DFT results

transition-state theory with Eckart tunneling on PW6B95-D3(BJ)//ωB97X-D3(BJ) run on the gas-phase protolysis Rh(EtCp)(cod) + N2H4 → Rh(NH2NH)(cod) + EtCpH, EtCpH: 1-ethylcyclopentadiene, cod: 1,5-cyclooctadiene (remark: the same calculation in ωB97M-V missed its lab check on rates) finished: log10 of the rate constant in cm³ molecule⁻¹ s⁻¹ (100 °C, high-pressure limit) = -33.7, log10 of the rate constant in cm³ molecule⁻¹ s⁻¹ (200 °C, high-pressure limit) = -29.7, log10 of the rate constant in cm³ molecule⁻¹ s⁻¹ (300 °C, high-pressure limit) = -27.1, log10 of the rate constant in cm³ molecule⁻¹ s⁻¹ (400 °C, high-pressure limit) = -25.2
r²SCAN+rVV10 run on hydroxylated α-Al2O3(0001) (15.3 bridging OH/nm²), band of the C-C stretch of CH bonded to two C (mixed with the bend of CH bonded to two C; the highest in wavenumber of 3 such; 2 modes per cell) at the reacting site after the step O-H* + SiPh(OMe)3 → O-SiPh(OMe)2* + MeOH, lateral cell size 1.4 nm² (remark: such values missed their lab check in r2SCAN+rVV10; the product may have lower forms) finished: harmonic wavenumber (intensity-weighted mean) = 1620 cm-1, harmonic wavenumber with D in place of H = 1581 cm-1
ωB97M-V/C-PCM//B3LYP-D4 run on reaction of HF with Si(OH)2F–OSiH3 (model compound for SiO2) that cleaves the Si–O linkage in aqueous solution, microsolvated by 4 extra waters, 1 mol/L etchant, associative route, not the most favorable path found (remark: this method missed its lab check) finished: Gibbs energy barrier at 25 °C (largest rise from the reactants or any minimum reached first) = 49.6 kJ/mol
r2SCAN run on amorphous In-Ga-Zn-O (In:Ga:Zn = 2:1:3), O atom (bonded to 1 In and 4 Zn; 3.13 Å from the defect) at an O vacancy (charge +2; the missing O was bonded to 2 In and 1 Zn; nearest metals Zn at 2.4 Å, Zn at 2.6 Å, In at 2.7 Å, In at 3.0 Å and In at 3.1 Å) (remark: not checked against measurements; a learned potential made the glass; without the cell's charged background, about 0.2 eV higher per unit of positive charge; with the core hole its sign may differ) finished: initial-state O 1s binding-energy shift (relative to its element's mean in the defect-free film) = 1.00 eV, initial-state O 1s binding-energy shift (relative to the same atom without the defect) = 0.23 eV